Calculated properties

Crystal; Symmetry; Method; Calculated band-gap energy [eV]; experimental value
ZrO2 (zirconium oxide); P42/nmc, #137; HSE06@PBE; 6.06; band gap = 5.8 eV (tetragonal)